DFT results

crystal, space group, system, method, remark, result, experiment
Si4CSn2Ge, P1, Cm order with 100% unlike pairs, HISS, -, average DOS within approximately ±0.4 eV of the Fermi level 0.120 states/eV per atom, -
barium iron palladium phosphide BaFePdP2, F222, lattice fixed to that of BaFeNiP2, MACE-MPA-0 (machine-learned potential), -, polycrystalline shear modulus in the Voigt-Reuss-Hill approximation 43.22 GPa; Young's modulus (Voigt–Reuss–Hill average) 113.6 GPa; ν (Hill average) 0.314; longitudinal wave velocity of the polycrystalline aggregate 4.933 km/s; shear sound speed (polycrystalline) 2.567 km/s; Debye characteristic temperature from elastic data 324.5 K, -
scandium indium lead bromide ScInPbBr6, P312, -, WC, -, directional harmonic mean hole mass ⟨1/m_h*⟩⁻¹ 1.504 mₑ; polycrystalline shear modulus in the Voigt-Reuss-Hill approximation 4.65 GPa; Young's modulus (Voigt–Reuss–Hill average) 13.04 GPa; elastic stiffness c44 7.48 GPa; shear sound speed (polycrystalline) 1.001 km/s, -
lead tin sulfide Pb2SnS3, Immm, starting from the Immm structure, r2SCAN meta-GGA, -, volume per atom 26 Å^3/atom, -
Mn3Co4Ga, I41/amd, -, PBEsol+DMFT, -, long-time d-shell moment in the paramagnet (maximum over sites) 3.254 μ_B; largest equal-time local magnetic moment of any d shell 3.479 μ_B, -
Hf3Mn4Al, R-3m, -, PET-OMat-S (machine-learned potential), -, volume per atom 15 Å^3/atom, -
cadmium zinc sulfide CdZnS2, P4/mmm, lattice fixed to that of CdZnSe2, HSE06 hybrid DFT, doubtful, theoretical band gap 0.3 eV, -
indium copper tin antimonide In2Cu3SnSb3, Cm, [010] axis strained uniaxially by +3%, r2SCAN meta-GGA, -, theoretical band gap 0.0 eV, -
magnesium beryllium cadmium selenide MgBeCd4Se6, P3m1, -, r2SCAN meta-GGA, -, directional harmonic mean hole mass ⟨1/m_h*⟩⁻¹ 0.356 mₑ, -
cesium lithium yttrium iodide Cs2LiYI6, Fm-3m, [110] axis strained uniaxially by -1%, r2SCAN meta-GGA, -, strain energy 0.320 meV/atom; uniaxial normal stress (compression negative) -0.231 GPa, -
Ir4CoAl5, P4/mmm, "+2.4% biaxial strain in the (001) plane, other dimensions held", MS2, -, total magnetic moment per atom 0.1 Bohr magnetons per atom, -
titanium palladium germanide TiPdGe, P-6m2, -, HSE06 hybrid DFT, without LO-TO splitting, ω_max(Γ) 249 cm⁻¹, -
Ni2GeO4, Fd-3m, -1.5% uniaxial strain along [110], DFT (PBEsol), -, largest on-site spin moment 1.540 μ_B; strain energy 1.518 meV/atom; uniaxial normal stress (compression negative) -3.109 GPa, "unstrained Ni2GeO4 (cubic, Fd-3m): ordered moment = 2.2 μB (for Ni, 4.2 K)"
CsRb2PO4, I-42m, -, vdW-DF-cx, -, electron effective mass 0.44 mₑ, -
Fe2NiZnC, P4/mmm, -, WC, -, theoretical band gap 0.0 eV, -
Ga4S4TeSe, Cm, -, HSE06+D3, -, volume per atom 24 Å^3/atom, -
C14H12Cl6Si2, P-1, 1 GPa, DD-PBE0, -, theoretical E_g^dir 6.569 eV, -
KHI2, R-3m, -, HISS, -, K_0 8 GPa, -
SnTiS2Se2, P-1, -, HSE06+D3(BJ), -, theoretical band gap 0.0 eV, -
Co6CuAg intermetallic, Pmm2, -, DFT (PBEsol), -, theoretical band gap 0.0 eV, -
ScAgNiGa intermetallic, P63mc, -, HSE06 hybrid DFT, doubtful: it includes the strain energy of another functional's geometry, E_form -0.4 eV per atom, -
Ti3Al3CN5, P3m1, -, r2SCAN meta-GGA, -, volume per atom 9 Å^3/atom, -
BaSiS3, C2/m, lattice fixed to that of BaSiSe3, DFT (PBEsol), -, theoretical band gap 2.8 eV, -
HfZrTi2O8, P-42m, -, r2SCAN meta-GGA, -, threshold energy for strong absorption (10 per micrometer) 3.163 eV; reflectance at 589 nm 20.28 %; optical constant n at 589 nm 2.639; Im(ñ) at 589 nm 0.000; optical constant n at 193 nm 2.447; Im(ñ) at 193 nm 1.289, -
Ge2Sb2Se5, P-3m1, P-3m1 atomic arrangement with 29% mixed pairs, HSE06 hybrid DFT, -, theoretical band gap 0.5 eV, -
Sc2B3N5, I-4m2, -, AM05, doubtful: it includes the strain energy of another functional's geometry, E_form -1.1 eV per atom, -
Bi4SSeTe4, Cm, -, r2SCAN+rVV10, -, electron effective mass 0.17 mₑ, -
Pb4GeSTe4, I4mm, -, HSE12, -, theoretical band gap 0.8 eV, -
Ge3Si4C3, R3m, -, BLYP, doubtful: it includes the strain energy of another functional's geometry, E_form 0.5 eV per atom, -
rhombohedral BiAlO3, R3c, "(10-10) plane strained biaxially by +2%, remaining dimensions unchanged", r2SCAN meta-GGA, -, mean in-plane normal stress in the tension-positive convention 5.629 GPa, -
Ti3Nb4N7, R-3m, -, GAM, -, average DOS within approximately ±0.4 eV of the Fermi level 0.474 states/eV per atom, -
Si6H22N2O6P2, P21/c, -, r2SCAN+D3(BJ), -, calculated density 1.387 g/cm^3; nearest-neighbor distance averaged over all atoms 1.328 Å; a-axis lattice constant 5.935 Å; lattice constant b 8.826 Å; cell parameter along the c axis 17.26 Å; β angle of the conventional unit cell 93.70 °, -